{"formula": "MgPd6Bi", "sg": "P4/mmm", "xc": "r²SCAN", "reflectance (450 nm) [%]": 61, "reflectance (550 nm) [%]": 62, "reflectance (633 nm) [%]": 63, "reflectance (650 nm) [%]": 63}
{"formula": "Hf3V4P4", "sg": "Immm", "xc": "r²SCAN", "reflectance (450 nm) [%]": 50, "reflectance (550 nm) [%]": 54, "reflectance (633 nm) [%]": 55, "reflectance (650 nm) [%]": 55}
{"formula": "tetragonal ZrNi2Pd", "sg": "P4/mmm", "xc": "r²SCAN", "reflectance (450 nm) [%]": 62, "reflectance (550 nm) [%]": 66, "reflectance (633 nm) [%]": 65, "reflectance (650 nm) [%]": 64}
{"formula": "Sc4FeCo", "sg": "P4/mmm", "xc": "r²SCAN", "reflectance (450 nm) [%]": 44, "reflectance (550 nm) [%]": 45, "reflectance (633 nm) [%]": 54, "reflectance (650 nm) [%]": 56}